Computed values

gaseous CdI2, name: cadmium diiodide by ωB97M-V//ωB97X-D3(BJ) -> Cd 5s share of the extra electron's orbital in the relaxed anion 52 %, I 5p share of the extra electron's orbital in the relaxed anion 31 %, share of the extra electron's orbital in the relaxed anion that lies outside the free atoms' occupied shells 14 %, root-mean-square radius of the extra electron's orbital in the relaxed anion 2.5 Å